[r²SCAN] orthorhombic YBO3 (#63), at 300 K: κ_L along a = 6.5 W m⁻¹ K⁻¹, lattice thermal conductivity along the b axis = 7.2 W m⁻¹ K⁻¹, κ_L along c = 10 W m⁻¹ K⁻¹
[r²SCAN] hexagonal CoAuS2 (#194), at 600 K: κ_L along a = 16 W m⁻¹ K⁻¹, lattice thermal conductivity along the b axis = 16 W m⁻¹ K⁻¹, κ_L along c = 14 W m⁻¹ K⁻¹
[r2SCAN+U] monoclinic Ag2MgMnO4 (#10), at 600 K: phonon thermal conductivity = 11 W m⁻¹ K⁻¹, isotopically pure lattice thermal conductivity = 11 W m⁻¹ K⁻¹, polycrystalline lattice thermal conductivity (100 nm grain size) = 8.0 W m⁻¹ K⁻¹, phonon thermal diffusivity = 3.4 mm²/s, ρc_v = 3.25 MJ/(m³ K), heat-capacity-weighted anharmonic linewidth (% of frequency) = 2.1
[r2SCAN+rVV10] tetragonal Cu2ZnMnTe4 (#121), at 300 K (remark: metallic, and in good metals electrons carry most of the heat; the lattice part leaves out scattering by electrons, so may be too high): κ_L along a = 4.1 W m⁻¹ K⁻¹, lattice thermal conductivity along the b axis = 4.1 W m⁻¹ K⁻¹, κ_L along c = 4.1 W m⁻¹ K⁻¹
[r²SCAN] monoclinic Ag2Cr2SbS6 (#12), at 600 K: κ_L along a = 2.4 W m⁻¹ K⁻¹, lattice thermal conductivity along the b axis = 2.2 W m⁻¹ K⁻¹, κ_L along c = 2.5 W m⁻¹ K⁻¹
[r2SCAN+rVV10] monoclinic InSbS (#8), at 300 K: κ_L along a = 3.5 W m⁻¹ K⁻¹, lattice thermal conductivity along the b axis = 6.8 W m⁻¹ K⁻¹, κ_L along c = 2.1 W m⁻¹ K⁻¹
[r2SCAN+U] orthorhombic FeAl2TeO8 (#65), at 600 K: phonon thermal conductivity = 16 W m⁻¹ K⁻¹, isotopically pure lattice thermal conductivity = 17 W m⁻¹ K⁻¹, polycrystalline lattice thermal conductivity (100 nm grain size) = 11 W m⁻¹ K⁻¹, phonon thermal diffusivity = 4.2 mm²/s, ρc_v = 3.89 MJ/(m³ K), heat-capacity-weighted anharmonic linewidth (% of frequency) = 1.6
[r²SCAN] tetragonal HfZr2Pd4Sb4 (#121), at 600 K: κ_L along a = 3.5 W m⁻¹ K⁻¹, lattice thermal conductivity along the b axis = 3.5 W m⁻¹ K⁻¹, κ_L along c = 3.6 W m⁻¹ K⁻¹